Simulation summary

At the HSE06+D3 level, Ti2PdS6 (P-1) shows a volume of 19.2 Å³/atom.
According to DFT (LDA), MoAl2 (I4/mmm) (at the lattice parameters of CoAl2) (remark: doubtful: differences from other cells or methods may come from unequal k-meshes, smearings or other settings) has an elastic constant C11 of 251.3 GPa, an elastic constant C12 of 410.5 GPa, an elastic constant C13 of 269.0 GPa, an elastic constant C33 of 434.7 GPa and an elastic constant C44 of 150.2 GPa.
At the DD-r²SCANH level, CdI3 (C2) shows an onset of strong absorption (10 per μm) of 3.756 eV, a reflectance at 589 nm of 13.37 %, a refractive index at 589 nm of 2.153, an extinction coefficient at 589 nm of 0.000, a refractive index at 193 nm of 1.807 and an extinction coefficient at 193 nm of 0.844.
According to MACE-MPA-0 (machine-learned potential), Zr27O49 (P3m1) (ε_biax = -0.8% in the (11-20) plane) has an energy relative to the unstrained cell of 1.327 meV/atom and a mean in-plane stress, positive in tension of -2.240 GPa.